{"compound": "hydrogenated amorphous SiC with 42 atomic percent hydrogen (simulated as Si₄₀C₄₄H₆₀)", "system": "reaction Si-Si + H2 → Si-H + H-Si of one molecule with one Si-Si bond, at one 2.4 Å bond picked as typical, with the attacked Si bonded to 3 C and 1 Si, and the leaving Si to 1 H, 1 C and 2 Si at angles of 106°, 107° and 115° to the bond", "method": "rev-vdW-DF2 on r²SCAN+rVV10 geometries", "remark": "the same calculation in r2SCAN+rVV10 missed its lab check on reaction energies; the glass is a bond-switching model", "ΔE_r with respect to the isolated gas molecule and the empty glass host (exothermic if < 0) [eV]": 1.01}
{"compound": "CCHCHC(O)CHC* + O* → CCHC(O)CHCC* + OH* on Mo(110)", "method": "rev-vdW-DF2", "remark": "not checked against measurements", "ΔE of reaction with adsorbates at infinite separation [eV]": 1.04}